We ran LDA on Ge4SeTe3 (space group Cm) (+5.4% shear strain between [010] and [001]) and found that its strain energy per atom is 14.00 meV/atom and its tangential stress is 3.388 GPa.
We ran PET-MAD-S 1.6 (machine-learned potential) on In6AsP5 (space group P31m, no. 157) (shear strain of +4.5% between the [11-20] and [1-100] directions) and found that its strain energy per atom is 4.635 meV/atom and its tangential stress is 1.321 GPa.
We ran PBEsol on YBO2Se (space group Cmc2_1, no. 36) (+1.2% uniaxial deformation along [010]) and found that its strain energy per atom is 0.439 meV/atom and its tension-positive uniaxial stress is 0.747 GPa.
We ran r²SCAN on Cd2Zn3STe4 (space group R3m, no. 160) (shear strain of +2.25% between the [1-100] and [11-20] directions) and found that its strain energy per atom is 0.831 meV/atom and its tangential stress is 0.411 GPa.
We ran PET-OMat-S (machine-learned potential) on V6AlGa (space group P-4m2, no. 115) (-1% isotropic strain within the (001) plane) (remark: doubtful: this method may have relaxed the cell to another structure than the given one) and found that its strain energy per atom is 2.433 meV/atom and its mean in-plane normal stress in the tension-positive convention is -2.943 GPa.
When Y2AuPd3 (space group P4mm, no. 99) (+1% uniaxial deformation along [100]) is calculated with PBEsol, the strain energy per atom is 0.352 meV/atom and the tension-positive uniaxial stress is 0.610 GPa.
We ran PBEsol on Rb2TiBrCl5 (space group I4mm) (+2.25% uniaxial strain along [110], other dimensions held) and found that its strain energy per atom is 0.803 meV/atom and its tension-positive uniaxial stress is 0.416 GPa.
We ran PET-MAD-S 1.6 (machine-learned potential) on InAlS3 (space group P6_3/mmc, no. 194) (-2% isotropic strain within the (10-10) plane) and found that its strain energy per atom is 6.016 meV/atom and its mean in-plane normal stress in the tension-positive convention is -2.344 GPa.